Crystal, System, Functional, Remark, Stable charge state with the Fermi level at the VBM of orthorhombic HfO₂ [e], Thermodynamically stable charge state at EF = E_CBM of orthorhombic HfO₂ [e]
V_O near the interface of orthorhombic HfO₂ with its (100) face on amorphous SiO₂, "5.8 Å into orthorhombic HfO₂ from interface 1, site bonded to 3 Hf", r²SCAN, one site in one model; shallow levels aren't counted, 2, -2